DFT results

The (110) surface of cobalt ditelluride (No. 205) (slab thickness = 6.7 Å) was studied in DFT-PBE, where its density of states within about 0.2 eV of the Fermi energy equals 0.851 states/eV per atom.